| Crystal | Symmetry | Case | Theory | Electron band mass [m_0] |
|---|---|---|---|---|
| Mo₂S₂SeTe | Cm, No. 8 | freestanding sheet, 1-layer | rMGGAC | 0.58 |